Calculated properties

Ba-alloyed SrTiO3 perovskite with 1 Ba on the Sr sublattice per 4 formula units, (110) film at +2% biaxial strain, space group Pm | DD-PBE0 on r2SCAN+rVV10 geometries (remark: not checked against measurements; for one orientation of the dopants) | calculated band gap Eg: 3.66 eV
h-BN-like AlN with 33.3% Yb substitution on the cation sublattice, layers constrained to be planar, stress-free, one quasi-random Al32Yb16N48 cell | r2SCAN (remark: the same calculation in HSE06 missed its lab check; 4f levels left out) | calculated band gap Eg (counting any defect levels): 2.02 eV